{"compound": "Zn2YBaGe2", "space_group": "No. 194", "method": "r²SCAN", "elastic shear modulus [GPa]": 45.3, "Young's modulus [GPa]": 110, "negative ratio of transverse to axial strain": 0.21, "crystallographic density Dx [g/cc]": 5.88, "bulk modulus [GPa]": 61.2, "universal anisotropy index A^U": 0.18}
{"compound": "MgLaGeSi", "space_group": "No. 141", "method": "r²SCAN", "reflectance dip wavelength [nm]": 690, "reflectance at the dip minimum [%]": 49}
{"compound": "AgRhRb2H6", "space_group": "No. 164", "method": "HSE", "calculated E_gap [eV]": 3.37}
{"compound": "W4TaGe2Si8", "space_group": "No. 139", "method": "r²SCAN", "C11 [GPa]": 387, "C12 [GPa]": 140, "C13 [GPa]": 97.4, "C33 [GPa]": 515, "C44 [GPa]": 208, "C66 [GPa]": 206}
{"compound": "TaHfN", "space_group": "No. 12", "method": "r²SCAN", "C44 [GPa]": 186, "C55 [GPa]": 171, "C66 [GPa]": 102, "C15 [GPa]": -4.1, "C25 [GPa]": 24.2, "C35 [GPa]": -10.9}
{"compound": "Mn6CN", "space_group": "No. 148", "method": "r²SCAN", "minimum manganese–carbon bond distance d_min [Å]": 2.00, "minimum manganese–nitrogen bond distance d_min [Å]": 2.00}
{"compound": "InNiF6", "space_group": "No. 2", "method": "r2SCAN+U", "C44 [GPa]": 60.2, "C55 [GPa]": 47.4, "C66 [GPa]": 39.7, "C14 [GPa]": -24.1, "C15 [GPa]": 10.0, "C16 [GPa]": 3.7}
{"compound": "fluorite-type Ga2Pt", "method": "r²SCAN", "L*": 89, "a* value": -3, "CIE b*": 32, "chroma (C*ab)": 32}